With r²SCAN, we obtain for Sc2O (P42/mnm) an E_f of -2.08 eV atom⁻¹.
Calculations on MnZn5In11AlSn6Sb24 (P1) with r2SCAN+rVV10 yield an E_f of -0.13 eV atom⁻¹.